Calculated properties

monoclinic ordered Al0.5Ga0.5Se (Cm); rVV10; directionally averaged hole effective mass (harmonic mean): 0.949 m₀; G_H: 15.75 GPa; Hill-averaged Young's modulus: 39.87 GPa; Hill-averaged Poisson ratio: 0.266
Cs2N3I (P4/mbm); DFT (PBEsol) (remark: doubtful); directionally averaged hole effective mass (harmonic mean): 1.464 m₀
tetragonal ScGaCu2Te4 (I-4); WC (remark: doubtful); directionally averaged hole effective mass (harmonic mean): 1.127 m₀
dolomite-type MgSrC2O6; r²SCAN+D3(BJ) (remark: doubtful); directionally averaged hole effective mass (harmonic mean): 3.893 m₀
SrAlInSnO6 (R3); DFT (PBEsol) (remark: doubtful); directionally averaged hole effective mass (harmonic mean): 2.724 m₀
NaAgIn2Se3Te (P1); r2SCAN meta-GGA; directionally averaged hole effective mass (harmonic mean): 0.366 m₀; ω_max(Γ) of the simulation cell: 213.5 cm-1
rhombohedral Sn2Ge2SeTe3 (R3m); DFT-LDA (remark: doubtful); directionally averaged hole effective mass (harmonic mean): 0.198 m₀
Ra3Sr3Se2O4 (P-1); mBEEF (remark: doubtful); directionally averaged hole effective mass (harmonic mean): 1.202 m₀